r²SCAN+U gives the (101) surface of K2NiO2 (I4/mmm) (ending in K over O) an outward displacement of the outermost K atoms relative to the slab centre of -0.18 Å.
r2SCAN gives the (101) surface of Sc2SbSe (Pnma) (ending in Se over Sc) an outward displacement of the outermost Se atoms relative to the slab centre of 0.07 Å.
r²SCAN+rVV10 gives a (110) slab of orthorhombic Bi3Sc4Te (Cmmm) (terminated by a half layer of BiTe, with 2 Sc beneath) an outward displacement of the outermost Bi atoms relative to the slab centre of 0.13 Å and an outward displacement of the outermost Te atoms relative to the slab centre of -0.01 Å.
r2SCAN gives a (100) slab of monoclinic N2Ti5 (C2/c) (terminated by a half layer of Ti, with Ti and N beneath) an outward displacement of the outermost Ti atoms relative to the slab centre of -0.27 Å.
r2SCAN gives the (100) surface of Ca2BN2H (Pnma) (ending in Ca over H) an outward displacement of the outermost Ca atoms relative to the slab centre of -0.25 Å.
r2SCAN predicts that a (100) slab of monoclinic CFLa (C2/m) (F-terminated, with La beneath) has an outward displacement of the outermost F atoms relative to the slab centre of -0.43 Å.
r²SCAN+rVV10 gives a (0001) slab of rhombohedral Se2TbTl (R-3m) (terminated by a half layer of Tl, with Se beneath) an outward displacement of the outermost Tl atoms relative to the slab centre of -0.38 Å.
r2SCAN gives a (001) slab of monoclinic Ag2F6La (C2/m) (Ag-terminated, with F beneath) an outward displacement of the outermost Ag atoms relative to the slab centre of -0.72 Å.
r²SCAN+rVV10 gives the (101) surface of Cd2Zn2Te3Se (C2) (ending in Cd2Zn2Te3Se over Cd2Zn2Te3Se) an outward displacement of the outermost Te atoms relative to the slab centre of 0.24 Å, an outward displacement of the outermost Cd atoms relative to the slab centre of -0.55 Å, an outward displacement of the outermost Zn atoms relative to the slab centre of -0.55 Å and an outward displacement of the outermost Se atoms relative to the slab centre of 0.09 Å.
r2SCAN gives a (221) slab of orthorhombic Fe5Ni3 (Cmmm) (FeNi-terminated, with Fe3Ni beneath) an outward displacement of the outermost Fe atoms relative to the slab centre of -0.03 Å and an outward displacement of the outermost Ni atoms relative to the slab centre of -0.14 Å.
r2SCAN gives the (10-11) surface of Mo6Fe7 (R-3m) (ending in Mo over Fe) an outward displacement of the outermost Mo atoms relative to the slab centre of -0.43 Å.
r2SCAN gives the (10-10) surface of Sc3As2Te (P63/mmc) (ending in 0.5 Te (out of ScTe) over Sc (out of ScAs), As (out of ScAs), ScTe0.5 (out of ScTe) and ScAs) an outward displacement of the outermost Te atoms relative to the slab centre of 0.05 Å.